First-principles data

OH-terminated amorphous SiO2 (4.1 OH nm⁻²), reaction Mo(CO)6 → Mo(CO)5* + CO at a full inhibitor layer of CF3COOH (bound by CF3COOH + OH* → C2O2F3* + H2O; 3.4 per nm²), less one molecule per cell,, in-plane cell area 1.45 nm²
functional: ωB97M-V//r2SCAN+rVV10
remark: not checked against measurements; one patch of a glass that a learned potential made; the slab has a lower form
E_TS relative to the separated reactants: 0.64 eV
reaction barrier from the adsorbed state: 1.33 eV
ΔE_TS, inhibited minus uninhibited surface, each at its best site: 0.42 eV
reaction energy to the adsorbed products, relative to the separated reactants: 0.19 eV
net reaction energy with reactants and products at infinite separation: 0.40 eV

OH-terminated amorphous Al2O3 (7.2 OH nm⁻²), reaction [C4H10O3P]* + Mo(PhEt)2 → [C4H10O3P]Mo(PhEt)* + PhEt (Mo(PhEt)2 = bis(ethylbenzene)molybdenum) at a full inhibitor layer of butylphosphonic acid (bound by BuPO3H2 + OH* → PC4H10O3* + H2O; 5.4 per nm²), in-plane cell area 1.11 nm²
functional: optB88-vdW//r2SCAN+rVV10
remark: not checked against measurements; from a constrained structure, not a true saddle; one patch of a glass that a learned potential made; the constraint may raise the top; the reference layer relaxed to a lower form; the slab has a lower form
E_TS relative to the separated reactants: 2.87 eV

bare Ru(0001), reaction HfCp2Cl2 → Hf(C5H5)2Cl* + Cl* (HfCp2Cl2 = dichlorobis(cyclopentadienyl)hafnium) at a full inhibitor layer of bis(dimethylamino)dimethylsilane (bound by SiMe2(NMe2)2 → SiC6H17N2* + ½ H2; 1.9 per nm²), 1.57 nm² cell
functional: optB88-vdW//r2SCAN+rVV10
remark: not checked against measurements; an unconfirmed saddle; its electronic state is in doubt; the inhibitors move aside, over an unknown barrier
E_TS relative to the separated reactants: 0.58 eV
reaction barrier from the adsorbed state: 1.38 eV
ΔE_TS, inhibited minus uninhibited surface, each at its best site: 2.11 eV

clean tungsten (110) surface, reaction [C2H3O2]* + HfCp2Me2 → Me* + [C2H3O2]Hf(C5H5)2Me* (HfCp2Me2 = bis(cyclopentadienyl)dimethylhafnium) at a full inhibitor layer of acetic acid (bound by AcOH → C2H3O2* + ½ H2; 7.4 per nm²), in-plane cell area 1.48 nm²
functional: optB88-vdW//r2SCAN+rVV10
remark: not checked against measurements; from a constrained structure, not a true saddle
E_TS relative to the separated reactants: 6.79 eV
reaction barrier from the adsorbed state: 7.42 eV

TiN(100) (clean surface), reaction [C4H9S]* + ZrCl4 → Cl* + [C4H9S]ZrCl3 at a full inhibitor layer of butanethiol (bound by BuSH → C4H9S* + ½ H2; 5.6 per nm²), in-plane cell area 1.78 nm²
functional: rev-vdW-DF2//r2SCAN+rVV10
remark: not checked against measurements; from a constrained structure, not a true saddle; the reference layer relaxed to a lower form; the top may be a constrained point on the way into the layer
E_TS relative to the separated reactants: 2.60 eV
reaction barrier from the adsorbed state: 2.89 eV

amorphous Si3N4 with 4.3×10¹⁴ cm⁻² NH2 and 4.3×10¹⁴ cm⁻² NH, reaction [C5HF6O2]* + MoCl5 → Cl* + [C5HF6O2]MoCl4 at a full inhibitor layer of hexafluoroacetylacetone (enol) (bound by Hhfac + NH2* → C5HO2F6* + NH3; 1.7 per nm²), less one molecule per cell,, in-plane cell area 1.16 nm²
functional: r2SCAN+rVV10
remark: not checked against measurements; a higher saddle may lie on the way; its edge-sharing tetrahedra may be unusually reactive; one patch of a glass that a learned potential made; other bonds change too; the slab has a lower form
E_TS relative to the separated reactants: 0.73 eV
reaction barrier from the adsorbed state: 1.98 eV

OH-terminated amorphous HfO2 (6.7 OH nm⁻²), reaction O-H* + HfCp(NMe2)3 → O-Hf(C5H5)(NMe2)2* + HNMe2 (HfCp(NMe2)3 = (cyclopentadienyl)tris(dimethylamido)hafnium) at a full inhibitor layer of butanethiol (bound by BuSH + OH* → C4H9S* + H2O; 3.3 per nm²), less one molecule per cell,, in-plane cell area 1.19 nm²
functional: r2SCAN+rVV10
remark: not checked against measurements; an unconfirmed saddle; one patch of a glass that a learned potential made
E_TS relative to the separated reactants: -0.68 eV
reaction barrier from the adsorbed state: 0.10 eV
ΔE_TS, inhibited minus uninhibited surface, each at its best site: 1.05 eV

P2O5-SiO2 glass with an atomic ratio Si:P of 8:1 (model composition Si32P4O74), reaction Si-O + HCl → Si-Cl + H-O of one molecule with one Si-O bond, one scissile bond of 1.63 Å selected for a low-lying transition state, with 4 O around the target Si and 2 Si around the leaving O, whose other bond is at 127° to it
functional: r2SCAN on r2SCAN+rVV10 geometries
remark: barely checked against measurements; the glass is a bond-switching model; probably about 0.2 eV too low, to judge by coupled cluster on molecules
barrier height ΔE‡ relative to the infinitely separated molecule and glass: 0.85 eV
E_act with respect to the molecule's most favorable state next to the bond: 0.96 eV